DFT results

crystal; space group; theory; result
Pr3Co3Ga; Cmcm, No. 63; DFT-PBEsol; ΔHf -0.18 eV/atom
TiV15O24; P1, No. 1; r2SCAN+U; bulk modulus B 218 GPa